Simulation summary

organosilicate glass (SiCOH) with CH3/Si = 1 (Si₂₂C₂₂O₃₃H₆₆ model), reaction Si-CH3 + HCl → Si-Cl + CH4 of one molecule with one Si-CH3 bond, post-reaction structure, single representative site, starting from Si-C length 1.84 Å, attacked Si coordination 3 O + 1 C, leaving C coordination 3 H + 1 Si, angles at C of 111, 111 and 111 deg to the bond by r2SCAN+rVV10 (remark: the glass is a bond-switching model) → distance of the molecule's chlorine atom from the attacked silicon atom 2.05 Å